LaPaB8 (P42/mnm); r²SCAN; modulus of elasticity in shear: 179 GPa; Young's modulus (Y): 412 GPa
orthorhombic HBO2 (#29); r2SCAN+rVV10; bulk modulus K: 91 GPa
chalcopyrite-type CuPN2, (213) face; r²SCAN (remark: may be polar); specific surface energy: 1.61 J m⁻²
MgPt7 (Fm-3m); r²SCAN; theoretical density: 18.96 g/cm3; formation energy ΔEcp relative to the most competing phases: -18 meV per atom; cohesive energy: 5.53 eV per atom; DOS at the Fermi level: 1.14 per eV per atom
L12 ZrPt3 (#221); r²SCAN; net magnetic moment μ: 0.00 μB per atom
NiF (P42/mmc); r2SCAN+U; ΔHf: -1.08 eV per atom
orthorhombic LaYCo2Ru2 (#44); GGA-PBEsol; modulus of elasticity in shear: 34 GPa; Young's modulus (Y): 94 GPa
CaB2H8 (C222); HSE; calculated minimum direct band gap: 1.96 eV